Computed values

At the HSE06 + SOC level, p-type carriers in ZnMgTe$_{2}$ (Pmn2$_{1}$) shows a thermoelectric power (TEP) at room temperature with doping of 1e+18 per cubic centimetre of 478 μV K⁻¹, a thermoelectric power (TEP) at room temperature with doping of 1e+19 per cubic centimetre of 288 μV K⁻¹, a thermoelectric power (TEP) at room temperature with doping of 1e+20 per cubic centimetre of 126 μV K⁻¹ and a thermoelectric power (TEP) at room temperature with doping of 1e+21 per cubic centimetre of 32 μV K⁻¹.
At the r2SCAN+rVV10 and r2SCAN level, ZrHfSeS$_{5}$ (Pm) (remark: signs depend on the cell's orientation) shows a piezoelectric strain constant d11 of 3.0 pC/N, a piezoelectric strain constant d12 of -0.2 pC/N, a piezoelectric strain constant d13 of -0.6 pC/N, a piezoelectric strain constant d15 of 0.1 pC/N, a piezoelectric strain constant d24 of 3.7 pC/N and a piezoelectric strain constant d26 of -0.6 pC/N.
At the r2SCAN level, Ca5Si2N6 (C2/c) (at 600 K) shows a frequency ω at which the normalized cumulative κ$_{L}$ of 100 nm grains reaches 50% of 150 cm-1 and a frequency ω at which the normalized cumulative κ$_{L}$ of 100 nm grains reaches 90% of 758 cm-1.
At the r2SCAN level, Sr2SmNbO6 (P21/c) shows a cell volume per atom of 14.5 Å^3/atom.
According to r2SCAN, AlGa$_{3}$P$_{4}$ (P$\bar{4}$3m) has a phonon frequency ω of the mode with the highest Raman intensity of 353 cm-1, an area percentage of the strongest Raman peak of 72, an absolute Raman efficiency of the dominant peak of 520 ×10⁻⁹ per cm per sr, a total Raman scattering efficiency S of 720 ×10⁻⁹ per cm per sr and an average electronic dielectric constant of 8.84.
At the r2SCAN+rVV10 level, InAsS$_{3}$ (Pnma) shows an In root mean square displacement (1D RMSD) at 0 K of 0.042 angstrom, an As root mean square displacement (1D RMSD) at 0 K of 0.049 angstrom and a S root mean square displacement (1D RMSD) at 0 K of 0.055 angstrom.
At the r2SCAN+rVV10 and r2SCAN level, SmNaSe$_{2}$ (R$\bar{3}$m) shows a frequency of the most intense IR-active phonon of 144 cm-1, a band strength A of the most intense IR absorption of 552 km/mol, a sum of infrared (IR) band intensities of 959 km/mol and a largest ω$_{LO}$ among the polar modes of 219 cm-1.
At the r2SCAN level, Gd$_{7}$O$_{12}$ (R$\bar{3}$) (T = 300 K) shows a percentage ratio of third-order to harmonic forces under classical thermal sampling of 20, a four-phonon share of heat-carrying phonon scattering in per cent of 3 and a percentage of lattice thermal conductivity from wave-like tunnelling of 14.